DFT results

Formula	System	Functional	Remark	Result
InGaZnO₄ with an amorphous structure	Zn atom (bonded to 4 O; 2.83 Å from the defect) at an O vacancy (charge +2; the missing O was bonded to 2 In and 1 Zn; nearest metals In at 2.0 Å, In at 2.1 Å, Zn at 2.8 Å, Zn at 3.5 Å and Ga at 3.6 Å)	HSE06 on r²SCAN geometries	such values missed their lab check; a learned potential made the glass; includes a lasting rearrangement of the glass	⁶⁷Zn NMR quadrupolar coupling parameter C_Q 15.2 MHz
amorphous indium gallium zinc oxide with an atomic ratio of In:Ga:Zn = 3:1:1	Zn atom (bonded to 4 O; 3.79 Å from the defect) at interstitial H (charge -1; as H on metal; nearest metals In at 1.9 Å, In at 2.0 Å, In at 2.7 Å, Zn at 2.9 Å and In at 3.2 Å)	LAK on r²SCAN geometries	such values missed their lab check; a learned potential made the glass; usually not the lowest form at this charge; includes a lasting rearrangement of the glass	⁶⁷Zn NMR quadrupolar coupling parameter C_Q 22.0 MHz
amorphous indium gallium zinc oxide with an atomic ratio of In:Ga:Zn = 5:1:6	Zn atom (bonded to 4 O at 1.90 to 2.01 Å), melt-quench model no. 2, without defects	LAK on r²SCAN geometries	such values missed their lab check; a learned potential made the glass	⁶⁷Zn NMR quadrupolar coupling parameter C_Q 14.8 MHz
amorphous indium gallium zinc oxide with an atomic ratio of In:Ga:Zn = 1:1:4	Zn atom (bonded to 4 O; 3.47 Å from the defect) at an O vacancy (charge +2; the missing O was bonded to 1 In, 1 Ga and 1 Zn; nearest metals In at 2.2 Å, Zn at 2.3 Å, Ga at 2.8 Å, Zn at 3.1 Å and Zn at 3.4 Å)	r²SCAN	such values missed their lab check; a learned potential made the glass	⁶⁷Zn NMR quadrupolar coupling parameter C_Q 25.2 MHz; EFG tensor asymmetry 0.47
amorphous indium gallium zinc oxide with an atomic ratio of In:Ga:Zn = 2:1:2	Zn atom (bonded to 4 O; 3.29 Å from the defect) at an O vacancy holding one H (charge -1; as H on metal; the missing O was bonded to 2 In and 2 Zn; nearest metals Zn at 2.0 Å, In at 2.1 Å, In at 2.3 Å, Zn at 2.4 Å and Ga at 2.7 Å)	r²SCAN	such values missed their lab check; a learned potential made the glass; it may ionize in a larger cell; metals trap two of the electrons, and in HSE06 such forms are almost never as stable as charge +1	⁶⁷Zn NMR quadrupolar coupling parameter C_Q 19.3 MHz; EFG tensor asymmetry 0.85
amorphous Ga-Zn-O with Ga:Zn = 1:5	Zn atom (with a share of the trapped electrons; neighbours O at 1.95, 1.97 and 2.16 Å; nearest metal Zn at 2.55 Å; 1.59 Å from the defect) at an O vacancy (charge 0; the missing O was bonded to 4 Zn; nearest metals Zn at 1.6 Å, Zn at 1.7 Å, Zn at 1.7 Å, Zn at 1.9 Å and Zn at 3.7 Å)	LAK on r²SCAN geometries	such values missed their lab check; a learned potential made the glass	⁶⁷Zn NMR quadrupolar coupling parameter C_Q 18.7 MHz; EFG tensor asymmetry 0.29
amorphous In-Zn oxide (In:Zn = 2:1)	Zn atom (bonded to 4 O at 1.89 to 2.12 Å), defect-free, quenched sample 2	HSE06 on r²SCAN geometries	such values missed their lab check; a learned potential made the glass	⁶⁷Zn NMR quadrupolar coupling parameter C_Q -21.9 MHz
amorphous indium gallium zinc oxide with an atomic ratio of In:Ga:Zn = 4:2:3	Zn atom (bonded to 4 O; 3.17 Å from the defect) at interstitial H (charge +1; as a hydroxyl; nearest metals Zn at 2.4 Å, In at 2.5 Å, Zn at 2.6 Å, In at 2.7 Å and Ga at 3.0 Å)	LAK on r²SCAN geometries	such values missed their lab check; a learned potential made the glass	⁶⁷Zn NMR quadrupolar coupling parameter C_Q -14.2 MHz
amorphous indium gallium zinc oxide with an atomic ratio of In:Ga:Zn = 2:2:1	Zn atom (bonded to 4 O; 3.45 Å from the defect) at interstitial H (charge -1; as a hydroxyl; nearest metals Ga at 2.4 Å, In at 2.6 Å, In at 2.7 Å, In at 3.2 Å and In at 3.2 Å)	r²SCAN	such values missed their lab check; a learned potential made the glass; metals trap two of the electrons, and in HSE06 such forms are almost never as stable as charge +1; includes a lasting rearrangement of the glass	⁶⁷Zn NMR quadrupolar coupling parameter C_Q -14.8 MHz; EFG tensor asymmetry 0.82
amorphous indium gallium zinc oxide with an atomic ratio of In:Ga:Zn = 5:1:3	Zn atom (bonded to 4 O; 3.91 Å from the defect) at an O vacancy (charge 0; the missing O was bonded to 4 In; nearest metals In at 1.7 Å, In at 1.9 Å, In at 2.1 Å, In at 2.6 Å and Zn at 3.2 Å)	r²SCAN	such values missed their lab check; a learned potential made the glass; it may ionize in a larger cell	⁶⁷Zn NMR quadrupolar coupling parameter C_Q 16.9 MHz; EFG tensor asymmetry 0.45
amorphous indium gallium zinc oxide with an atomic ratio of In:Ga:Zn = 3:1:2	Zn atom (bonded to 4 O at 1.96 to 2.08 Å), melt-quench model no. 1, without defects	r²SCAN with semicore states	such values missed their lab check; a learned potential made the glass	⁶⁷Zn NMR quadrupolar coupling parameter C_Q 19.3 MHz
amorphous indium gallium zinc oxide with an atomic ratio of In:Ga:Zn = 4:1:1	Zn atom (bonded to 4 O at 1.96 to 2.08 Å), melt-quench model no. 3, without defects	LAK on r²SCAN geometries	such values missed their lab check; a learned potential made the glass; the sign means little, as η is near 1	⁶⁷Zn NMR quadrupolar coupling parameter C_Q 13.1 MHz